Calculated properties

DFT-r2SCAN run on P2O5 in Fdd2 finished: bulk over shear modulus = 1.70, longitudinal sound speed = 5.38 km/s, transverse sound speed = 3.09 km/s, mean sound speed = 3.43 km/s, Debye temperature = 438 K, minimum lattice thermal conductivity = 1.2 W/(m K); vs observed: P2O5 (amorphous): longitudinal speed of sound 3936 m/s, Debye temperature 307 K (from elastic constants)